First-principles data

## vacuum-separated Hf₀.₅Zr₀.₅O₂ (210) slab containing 8 cation planes and constructed from the antipolar orthorhombic structure (space group Pbca), indexed on a 10.0 × 5.2 × 5.1 Å cell, Hf and Zr in alternate planes, with 6 H2O taken up on each face per 73 Å² cell
r2SCAN+rVV10 results
remark: not checked against measurements; sensitive to the arrangement of H
mean bond length of OH with 3 nearest-neighbour cations at the face of lower vacuum energy: 2.26 Å
average Bader charge of OH bonded to 3 cations on the surface with the lower vacuum level: -0.69 e
average bond length d of H₂O with 1 cation neighbor on the lower-vacuum-level side: 2.20 Å
avg. Bader charge of 1-fold cation-coordinated H₂O on the slab face with lower E_vac: -0.01 e